DFT results

r²SCAN gives Li2GeS3 in Cmc21 a ΔHf of -1.0 eV atom⁻¹.
r2SCAN + spin-orbit coupling gives pectolite (NaCa₂Si₃O₈(OH)) a VB spin splitting of 0.00 meV, a valence-band spin-splitting coefficient α of 0.00 eV Å, a spin-orbit-induced spin splitting in the conduction band of 0.00 meV and a spin-splitting coefficient α for conduction electrons of 0.00 eV Å.
r2SCAN+rVV10 predicts that Cs₂KBi₂Br₉ in P3̄m1 has an electron effective mass in the ab plane of 0.33 mₑ and an effective electron mass in the c direction of 0.82 mₑ.
r2SCAN+rVV10 predicts that Ba₂Sb₂S₅ in Ima2 has a density ρ of 4.20 g/cc.